Calculated properties

We ran r2SCAN on HSE06 geometries on the V_Y–N_O center in C-type Y2O3 (charge state 0, S = 1, Y site with 6 O neighbors at 2.28 Å on average, approximate C1 symmetry) (remark: such values missed their lab check; not corrected for spin contamination) and found that its spin-spin dipolar zero-field splitting parameter D is 38508 MHz and its magnitude of the transverse zero-field splitting from dipolar spin-spin coupling alone is 213 MHz.
We ran DD-PBE0 on HSE06 geometries on the V_Ga–S_P center in zinc-blende GaP (charge state 0, S = 1, approximately C_3v symmetry) (remark: such values missed their lab check; not corrected for spin contamination) and found that its spin-spin dipolar zero-field splitting parameter D is 811 MHz and its magnitude of the transverse zero-field splitting from dipolar spin-spin coupling alone is 0.00 MHz.